DFT results

Formula & Symmetry & Method & Modulus of rigidity [GPa] & Young modulus [GPa] \\
\hline
ZnSiP$_{2}$ (zinc silicon diphosphide) & No. 115 & r2SCAN & 59 & 146 \\
ScNi$_{2}$In$_{2}$ & No. 164 & r2SCAN+rVV10 & 56 & 145 \\
CrP3O9 & Cc & r2SCAN+U & 54 & 128 \\
AgNpSe$_{2}$ & No. 14 & r2SCAN & 23 & 62 \\
Fe$_{3}$Co$_{7}$ & No. 123 & r2SCAN+rVV10 & 117 & 296 \\
Y4AuTe3 & R-3m & r2SCAN+rVV10 & 32 & 82 \\
MnVO$_{4}$ & No. 63 & r2SCAN & 40 & 107 \\
MgBeSn2P4 & I-4 & r2SCAN+rVV10 & 39 & 99 \\